Q: What does DFT (r2SCAN) give for Sc3 Se7 Tb4 (space group R-3m, No. 166)?
A: The mass density is 7.01 g/cm^3, the energy relative to competing phases is 24 meV/atom and the N(EF) is 0.50 per eV per atom.

Task: estimate the DFT-LDA result for B8 Ca1 Hf3 (space group P6/mmm, No. 191).
Answer: mass density 9.17 g/cm^3, energy relative to competing phases 19 meV/atom and N(EF) 0.18 per eV per atom

Task: estimate the r²SCAN+rVV10 result for Hg1 In6 Te4 (space group P-1, No. 2).
Answer: mass density 6.95 g/cm^3, energy relative to competing phases 98 meV/atom, cohesive energy Ec 2.65 eV atom⁻¹ and N(EF) 0.31 per eV per atom

Task: estimate the r²SCAN+rVV10 result for Hg2 Nb3 O10 Sr2 (space group I4/mmm, No. 139).
Answer: mass density 6.65 g/cm^3, energy relative to competing phases 65 meV/atom, cohesive energy Ec 5.88 eV atom⁻¹ and N(EF) 0.04 per eV per atom

Experiment gives SnS (orthorhombic, Pnma) a density of 5.22 g/cm³ (298 K).
Task: estimate the rev-vdW-DF2 result for rock-salt tin monosulfide.
Answer: mass density 5.09 g/cm^3, energy relative to competing phases 40 meV/atom and N(EF) 0.01 per eV per atom

Q: What does DFT (r2SCAN) give for Mg3 N3 Y1 (space group P6_3/mmc, No. 194)?
A: The mass density is 3.68 g/cm^3, the energy relative to competing phases is 51 meV/atom and the cohesive energy Ec is 4.54 eV atom⁻¹.

Q: What does r²SCAN+U give for Ni6 O8 Si1 (space group Fm-3m, No. 225)?
A: The mass density is 5.94 g/cm^3 and the energy relative to competing phases is 15 meV/atom.

Experiment gives LiF (Fm-3m) a density of 2.635 g/cm³ (298 K) and a cohesive energy of 203.8 kcal/mol.
Task: estimate the DFT (r2SCAN) result for wurtzite lithium fluoride.
Answer: mass density 2.19 g/cm^3, energy relative to competing phases 32 meV/atom and cohesive energy Ec 4.37 eV atom⁻¹